Computed values

crystal  symmetry  case  method  remark  result
Cs₂CoO₃(001) slab  No. 64  terminated by a half layer of O over Co, from the bulk band edges  hybrid DFT (HSE06)  -  valence band maximum below the vacuum level 5.30 eV
Ag₂ZnIn₂S₅(010) slab  No. 8  terminated by Ag₂ZnIn₂S₅ over Ag₂ZnIn₂S₅, from the bulk band edges  DFT (r2SCAN)  -  valence band maximum below the vacuum level 5.55 eV
diamond (C)  -  substitutional N complexed with substitutional As  hybrid DFT (HSE06)  -  net spin magnetic moment m_s at defect charge +2 0 Bohr magnetons; net spin magnetic moment m_s at defect charge +1 1 Bohr magnetons; net spin magnetic moment m_s at defect charge 0 0 Bohr magnetons
tungstenite (WS₂)  No. 194  W-site vacancy complexed with O at the S position  DFT (r2SCAN)  O_S–v_W(-3) may not be converged  triple acceptor level (-2/-3) above E_v 1.18 eV